With HSE06@PBE, we obtain for α-quartz BeF2 in P3121 (+0.75% shear strain between [11-20] and [0001]) a computed smallest direct gap of 10.61 eV.